According to PBEsol, Al2B2AsP2Sb in P1 has a mean shortest distance from P to any other atom of 2.011 Å.
According to PBEsol, In4B2As3P3 in P1 has a mean shortest distance from P to any other atom of 1.954 Å.